First-principles data

r²SCAN run on Zr4V2C3N3 (P3m1) (remark: doubtful) finished: mean density of states in a window of roughly ±0.4 eV centred on EF = 0.406 states/eV per atom, spin polarization near the Fermi level = 16.77 %, largest local magnetic moment (spin contribution) = 1.585 μ_B
LDA run on intermetallic TiTaCr4 (F-43m, no. 216), Zr_Ti center, 1 in 4 finished: mean density of states in a window of roughly ±0.4 eV centred on EF = 0.810 states/eV per atom
GGA-PBEsol run on Sc2ZrN2 (R-3m), Hf substituting for Sc, 1 in 14 finished: mean density of states in a window of roughly ±0.4 eV centred on EF = 0.540 states/eV per atom
r2SCAN+rVV10 run on intermetallic TiTaCo2Al4 (P4mm, no. 99), substitutional vanadium impurity at the tantalum site, 1 in 4 finished: mean density of states in a window of roughly ±0.4 eV centred on EF = 0.639 states/eV per atom
r²SCAN run on intermetallic TaMo3 (P-1, no. 2), W_Mo center (site 3 of 4), 1 in 24 finished: mean density of states in a window of roughly ±0.4 eV centred on EF = 0.461 states/eV per atom
AM05 run on La3N2S (P-3m1, no. 164) finished: mean density of states in a window of roughly ±0.4 eV centred on EF = 0.269 states/eV per atom
HISS run on NbAl2W12 (I4/m) finished: mean density of states in a window of roughly ±0.4 eV centred on EF = 0.312 states/eV per atom, excess enthalpy over a mechanical mixture of I4/m AlW4 and I4/m NbW4 = 10.75 meV per atom
r2SCAN+rVV10 run on intermetallic PtPdCuSn (I-4m2, no. 119) finished: mean density of states in a window of roughly ±0.4 eV centred on EF = 0.371 states/eV per atom
r2SCAN-L run on intermetallic HfCuAl5 (P4/mmm, no. 123), neutral V_Hf center, 28-atom cell finished: mean density of states in a window of roughly ±0.4 eV centred on EF = 0.373 states/eV per atom
HSE run on HfZrTa2Se8, neutral Se vacancy (next to 2 Hf and 1 Ta) in a sheet, 36-atom cell finished: mean density of states in a window of roughly ±0.4 eV centred on EF = 0.214 states/eV per atom
r²SCAN run on Hf3GeN2 (P63/mmc), Sb substituting for Ge, 16.7% Sb finished: mean density of states in a window of roughly ±0.4 eV centred on EF = 0.298 states/eV per atom
GGA-PBEsol run on intermetallic Pd8Al (I4/mmm, no. 139) finished: mean density of states in a window of roughly ±0.4 eV centred on EF = 1.023 states/eV per atom
SOGGA run on intermetallic Ti4MoAl3 (P4/mmm, no. 123), neutral V_Ti center, 32-atom cell finished: mean density of states in a window of roughly ±0.4 eV centred on EF = 0.698 states/eV per atom
HSE run on Y4GaTeSe2 (P2/m, no. 10), Sn_Ga center, 1 in 4 finished: mean density of states in a window of roughly ±0.4 eV centred on EF = 0.299 states/eV per atom
r²SCAN run on Rh4SiP (R-3m) finished: mean density of states in a window of roughly ±0.4 eV centred on EF = 0.502 states/eV per atom
SCAN+rVV10 run on Cs2WOBr3Cl2 (Fmm2, no. 42) (remark: doubtful: the average over energy may be far from the value at the Fermi level itself, and can even change the other way) finished: mean density of states in a window of roughly ±0.4 eV centred on EF = 0.292 states/eV per atom